{"formula": "adsorbate-free m-HfO₂(001)", "case": "etch step HBr(g) → Br (on 2 Hf) + H (on 1 O) (HBr splitting its H-Br bond, starting over Hf and O), 1.06 nm² slab cell", "xc": "rev-vdW-DF2//r²SCAN+rVV10", "remark": "not checked against measurements; other bonds change too; the surface is metastable, as it has a lower form", "energy of the lowest-lying product found for the same dissociation relative to the separated reactants (connectivity may differ from that written) [eV]": -2.67}
{"formula": "bare anatase TiO2(001)", "case": "etch step *TiF + HF(g) → *TiF-F + H (on 1 OH) (HF splitting its H-F bond; once the site has reacted with 1 HF), 1.28 nm² cell", "xc": "rev-vdW-DF2//r²SCAN+rVV10", "remark": "not checked against measurements; other bonds change too", "energy of the lowest-lying product found for the same dissociation relative to the separated reactants (connectivity may differ from that written) [eV]": -0.78}